formula, case, theory, remark, result
near-interface Cu_Ga in an a-SiO₂/a-InGaZnO₄ stack, "2.8 Å deep in a-InGaZnO₄, measured from interface 1", HSE06, one site in one model; includes a wider rearrangement of the stack; involves a charge at which the stack's own anions bond to each other, transition level above valence band of amorphous InGaZnO4 (+1/-1) 1.15 eV
extra O atom at an interstitial site near the amorphous HfO₂/amorphous InGaZnO₄ interface, "3.2 Å into the amorphous HfO2 from interface 2, bonded to 1 Hf + 1 O at charge +2, bonded to 1 Ga + 2 In + 1 Zn at charge -2", r2SCAN, one site in one model; one charge is only metastable; the glass itself may hold the carrier; the defect moves or rebonds away from this site; not converged with the cell's size; its depth differs with its charge; the same calculation in HSE06 missed its lab check, transition level above valence band of amorphous InGaZnO4 (-1/-2) 0.05 eV
C_O with added H near the a-Al₂O₃/a-InGaZnO₄ interface, "2.8 Å deep in a-InGaZnO₄, measured from interface 1", HISS, one site in one model; a metastable level in HSE06; includes a wider rearrangement of the stack; an unsure charge correction; its depth differs with its charge; the same calculation in HSE06 missed its lab check, transition level above valence band of amorphous InGaZnO4 (+4/+3) 2.47 eV